Simulation summary

hybrid DFT (HSE06) gives Ca3In2N4 (Pnnm, orthorhombic) a formation energy of -0.44 eV/atom.
DFT (PBEsol) predicts that Ho2ThMgAs4 (P4/mmm, tetragonal) has a formation energy of -1.20 eV/atom.
r2SCAN+rVV10 gives CaSnAsBr3 (R3m, rhombohedral) a formation energy of -1.31 eV/atom.
DFT (r2SCAN) gives KLi2BO3 (Amm2, orthorhombic) a formation energy of -2.24 eV/atom.
r2SCAN+rVV10 gives Cu2ZnI4 (I-42m) a formation energy of -0.39 eV/atom.
r2SCAN+rVV10 gives CaPb2Cl6 (P-62m, hexagonal) a formation energy of -1.90 eV/atom.
BEEF-vdW gives Na3NbSbO2(PO4)3 (Cc, monoclinic) a formation energy of -2.14 eV/atom.
DFT (r2SCAN) predicts that Li4PCl (I41/a, tetragonal) has a formation energy of -1.16 eV/atom.
DFT (r2SCAN) gives KLuF4 (Pmma, orthorhombic) a formation energy of -3.92 eV/atom.
r2SCAN+rVV10 gives La2Ga2Br (P63/mmc, hexagonal) a formation energy of -1.21 eV/atom.
hybrid DFT (HSE06) gives CuGe2N3 (Cmc21) a formation energy of 0.02 eV/atom.
r2SCAN+rVV10 predicts that Pd5Tl3Se2 (I4/mmm, tetragonal) has a formation energy of -0.35 eV/atom.